Computed values

With DLPNO-CCSD(T)/CBS//B3LYP-D4 plus ωB97M-V/SMD solvation, we obtain for the aqueous reaction NH2OH + Al(OH)2(NHAl(OH)2(H2O))(H2O) → Al(OH)2(ONH2)(H2O) + Al(OH)2(NH2)(H2O) (undissociated molecules at 1 mol/L in pure water, no explicit solvent) (remark: checked against only a few measurements) a free-energy change ΔG from reactants to products at 25 °C of -60.1 kJ mol⁻¹.
Calculations on the gas-phase dissociative electron attachment e⁻ + NiF(OH) → NiF + OH⁻ with r2SCAN-D4//ωB97X-D3(BJ) (remark: not checked against measurements; an electronic state is unsure) yield a reaction threshold energy from thermochemistry at 0 K of 2.74 eV.
Calculations on W(110) with adsorbed BCl$_3$ with detailed balance with unit sticking on optB88-vdW//rev-vdW-DF2 (remark: the same calculation in rev-vdW-DF2 missed its lab check on binding energies) yield a log10(k$_d$/s⁻¹) for desorption at 200 °C of -4.1, a log10(k$_d$/s⁻¹) for desorption at 300 °C of -0.5 and a log10(k$_d$/s⁻¹) for desorption at 400 °C of 2.0.
Calculations on zb-GaN:Mg,Nb with Mg on 8.33% and Nb on 4.17% of cation sites (zero stress, one Ga$_{42}$Mg$_4$Nb$_2$N$_{48}$ special quasirandom structure (SQS)) with r2SCAN (remark: not checked against measurements) yield an E − E$_{wz}$ of 54.6 meV per formula unit.
With DD-RSH-CAM, we obtain for Fe on Ta's site in Ta3N5 [Cmcm] (on the 4c site with 6 N neighbours at a mean 2.08 Å) (remark: less sure for a partly filled d or f shell; this method missed its lab check) a transition level ε(+3/-2) measured from the VBM of 1.16 eV and a transition level ε(+3/-2) measured down from the CBM of 1.14 eV.
Calculations on an O atom (bonded to 3 In and 1 Zn at 2.10 to 2.21 Å) in amorphous multicomponent oxide with In, Ga and Zn cations in a mole ratio of 3:1:2 (defect-free, melt-quenched sample 6) with r2SCAN (remark: such values missed their lab check; a learned potential made the glass) yield a ¹⁷O quadrupolar coupling constant C_Q of -2.20 MHz and a η (EFG) of 0.88.
Calculations on a-In-Zn-O (In:Zn = 1:2) containing an O_i defect (at a site where it rests at charge 0 as a peroxide ion, with O bonded to Zn at 1.97 Å, In at 2.09 Å, and O bonded to Zn at 2.06 Å, Zn at 2.12 Å, Zn at 2.18 Å) with HSE06 (remark: a learned potential made the glass; not checked against measurements, and a related check on crystals missed; the RPA puts such levels lower in energy; one site in one model) yield a transition level ε(0/-2) measured down from the CBM of 0.42 eV.
Calculations on the gas-phase dissociative electron attachment e⁻ + ZrCl2(OH) → ZrCl(OH)⁻ + Cl with B2GP-PLYP-D3(BJ)//ωB97X-D3(BJ) (remark: not checked against measurements) yield a reaction threshold energy from thermochemistry at 0 K of 4.36 eV.
With r2SCAN, we obtain for an aluminum vacancy defect (Vac$_{\mathrm{Al}}$) in Al3 Ir1 [P6$_3$/mmc, no. 194] (Al site, Wyckoff position 4f) (remark: the lattice has imaginary phonons in one or more functionals; a host atom left its site as it relaxed) an Ω$_{rel}$ (supercell size: 192 sites) of -1.6 Å³ and a minimum distance between the vacant lattice site and Al of 2.06 angstrom.
With HSE06, we obtain for hydrogen at an interstitial site complexed with magnesium at the aluminum position (H$_{\mathrm{i}}$–Mg$_{\mathrm{Al}}$) in wurtzite aluminium nitride [P6$_3$mc, no. 186] (lowest-energy configuration for each charge state) (remark: not checked against measurements) a relaxation volume for q = +1, E$_F$ at the VBM of 7.4 Å³, a trace of the relaxation volume tensor for q = +1, E$_F$ at the CBM of 14.4 Å³, a slope of defect formation energy vs. (001) biaxial tensile strain, charge state +1, Fermi level at VBM of -95 meV/%, a lowest slope of formation energy vs. tensile strain among defect orientations, uniaxial stress along [100], charge +1, Fermi level at the valence band maximum of -59 meV/% and a strain coefficient of the formation energy (tension positive) for uniaxial loading along [100] with free lateral relaxation, most positive over orientations, charge +1, Fermi level at E$_V$ of -21 meV/%.
With HSE06, we obtain for silicon dangling bond with two Si neighbors and one O neighbor, near the interface between Si(001) and SiO$_2$ (1.2 Å into the Si from interface 1, total charge 0, reaction: Si• + H2S → Si-SH + H) (remark: one path at one site in one model; the bonds that change differ from those named; the released atom ends up bonded, not free; not checked against measurements) an apparent reaction barrier measured from the isolated neutral dangling bond and gaseous H$_2$S of 0.57 eV and a ΔE$_{FS}$ vs. DB⁰ + H$_2$S(g) of -0.44 eV.
Calculations on an O atom (bonded to 4 Zn at 1.93 to 2.39 Å) in amorphous In-Zn oxide (In:Zn = 1:3) (defect-free, quenched sample 2) with r2SCAN (remark: such values missed their lab check; a learned potential made the glass) yield a ¹⁷O quadrupolar coupling constant C_Q of -1.30 MHz and a η (EFG) of 0.85.
Calculations on the gas-phase reaction CH3CH2SH + SiH(NH2)3 → H2 + Si(NH2)3(SCH2CH3) (second reactant: a molecular model of a hydride on nitride; surface modeled: silicon nitride) with ωB97X-D3(BJ) yield a ΔS‡ (298 K, 1 bar, singlet path, vs. separated reactants) of -185.9 J/(mol K) and a ZPVE term in the enthalpy barrier for the singlet channel with respect to infinitely separated reactants of -0.4 kJ mol⁻¹.
Calculations on an O atom (bonded to 3 In and 1 Ga; 3.31 Å from the defect) at interstitial H (charge -1; as a hydroxyl; nearest metals Zn at 2.1 Å, Ga at 2.4 Å, In at 2.5 Å, Zn at 2.6 Å and Zn at 2.7 Å) in amorphous InGaZnO4 with LAK on r2SCAN geometries (remark: such values missed their lab check; a learned potential made the glass; metals trap two of the electrons, and in HSE06 such forms are almost never as stable as charge +1; includes a lasting rearrangement of the glass) yield a ¹⁷O quadrupolar coupling constant C_Q of 1.42 MHz.
With RPBE//rev-vdW-DF2, we obtain for CH$_3$O adlayer on Si-terminated Mo$_3$Si(110) (periodic surface cell of 1.35 square nanometres) (remark: not checked against measurements; the surface itself rearranges) an integral formation energy per adsorbate at 11.8 nm⁻² coverage, vs. CH$_4$(g), H$_2$O(g) and H$_2$(g) of 1.77 eV.
With ωB97X-D3(BJ), we obtain for gaseous RuCpEt(CO)⁻ (doublet, rearranged, anion of: carbonyl(cyclopentadienyl)(ethyl)ruthenium) a shortest Ru–C interatomic distance of 1.809 angstrom.
Calculations on the gas-phase dissociative ionization e⁻ + HfCl(OEt) → HfCl + OEt⁺ (rearranged) + 2 e⁻ with PBE0-D3(BJ)//ωB97X-D3(BJ) (remark: not checked against measurements; the spin-orbit correction may lower a closed shell slightly too much) yield a reaction threshold energy from thermochemistry at 0 K of 11.56 eV.
Calculations on the reaction Pt(CH3)3Cp(g) + 2 H2(g) → Pt(s) + CpH(g) + 3 CH4(g) with ωB97M-V with measured sublimation enthalpies (remark: this method missed its lab check) yield a reaction enthalpy at 298 K of -3.78 eV.
With r2SCAN+rVV10, we obtain for a freestanding Hf$_{0.5}$Zr$_{0.5}$O$_2$ membrane with (001) faces and 6 cation layers, derived from the polar oIII polymorph (Pca2_1) (polar axis c, Hf and Zr in alternate planes, 1×2 cell, with 2 × (OH⁻ added on the positive face and H⁺ added on the negative face), doped with 1 Ge for Hf per 53 Å² cell, dopants in the outermost cation layer at the polarization's negative face) (remark: this method missed its lab check; includes a lasting rearrangement of the host) a segregation energy from the film's middle (negative if favorable) of -1.235 eV per Ge.
Calculations on the reaction SiH4(g) + Cl* → H* + SiH3Cl(g) (exchange with a surface group; the two bonds swap partners) at a surface Sn atom next to Ge on Cl-covered Ge(001)-2×1 (2.56 nm² cell) with transition-state theory on ωB97M-V//r2SCAN+rVV10 (remark: not checked against measurements) yield a log10 of the reaction rate per free site in s⁻¹ from the gas at 1 Torr and 300 °C of -8.6, a log10 of the reaction rate per free site in s⁻¹ from the gas at 1 Torr and 400 °C of -6.9, a log10 of the reaction rate per free site in s⁻¹ from the gas at 1 Torr and 500 °C of -5.6, a log10 of the rate constant in s⁻¹ from the adsorbed state at 300 °C of -0.8 and a log10 of the rate constant in s⁻¹ from the adsorbed state at 400 °C of 1.1.
Calculations on the Σ19 (331)[1$\bar{1}$0] STGB in fcc Cu with PBEsol (remark: the same calculation in r2SCAN missed its lab check) yield a γ$_{GB}$ of 0.940 J/m².
With PBEsol, we obtain for the band of the wag of SbH2 bonded to Ge (one mode per cell) at the reacting site after the step SbH3(g) → SbH2* + H* (at the two atoms of one dimer (bare Ge and bare Ge)) on otherwise hydrogen-saturated 2×1 silicon (001) surface (slab model with a cell area of 2.4 nm²) (remark: not checked against measurements; the product may have lower forms) an absolute IR intensity A per cell (E-field perpendicular to the surface) of 13 km/mol.
With transition-state theory on r2SCAN+rVV10, we obtain for the reaction Al-O + H2O → Al-OH + H-O of one molecule with one Al-O bond in MgAl$_2$O$_4$ with an amorphous structure (attack on the Al of an AlO4 unit at one 1.83 Å bond chosen for a low saddle point, leaving O shared by 3 Al at 112° and 131° to that bond) (remark: not checked against measurements; a learned potential made the glass; other bonds change too; the search is unsure in glasses with a metal; no tunnelling or back reaction) a log10 of the rate constant in s⁻¹ from the pre-reaction complex at 400 °C of 12.7 and a log10 of the rate constant in s⁻¹ from the pre-reaction complex at 900 °C of 12.9.
Calculations on a shorted PbTiO$_3$ FeCAP (P4mm phase, (001) orientation) with SrO-terminated SrVO$_3$(001) on both sides (17 cation layers, TiO$_2$-terminated, cubic perovskite SrVO$_3$ strained to match the film, abrupt interfaces, single domain) with PBEsol on r2SCAN+rVV10 geometries (remark: not checked against measurements; sensitive to spin; carriers spilled into the film in r2SCAN+rVV10, so barriers and fields reflect a pinned band edge, not the interface) yield an out-of-plane E-field in the film (negative if depolarizing) of -3.6 MV/cm.